Simulation summary

formula, space group, system, method, result
intermetallic ZrNiAl, P-62m, -, GGA-PBE, mean density of states in a window of roughly ±0.2 eV centred on EF 0.544 states/eV per atom
Be3Cd3SSe5, P3m1, -, revPBE, calculated smallest valence-to-conduction band gap at the same k-point 1.015 eV
vanadium niobium oxide (VNbO4), Cmmm, -, GGA-PBE, mean density of states in a window of roughly ±0.2 eV centred on EF 0.565 states/eV per atom; spin polarization ratio near the Fermi energy 82.99 %; largest on-site spin moment 1.494 Bohr magnetons
magnesium mercury zinc sulfide (MgHg3Zn4S8), Pm, +2.25% [100] uniaxial strain, GGA-PBEsol, harmonic mean of the directional hole effective masses 0.312 m_e; E(ε) − E(0) 2.117 meV/atom; tension-positive uniaxial stress 1.442 GPa
Zn4ZrP2As2, P4/mmm, -, GGA-PBEsol, mean density of states in a window of roughly ±0.2 eV centred on EF 0.181 states/eV per atom
ordered Zn0.25Mg0.75, P6_3/mmc, -, DFT-LDA, average volume per atom 18.4 Å^3/atom
barium gadolinium bismuth oxide (Ba2GdBiO6), Fm-3m, -, PBE+U, "calculated Eg sampled on the k-grid (possibly larger than the full-zone gap, set to 0 when less than 0.1 eV) 1.84 eV"
bismuth lead tantalum oxide (BiPb2TaO6), Pmm2, -, GGA-PBE, calculated band gap 1.29 eV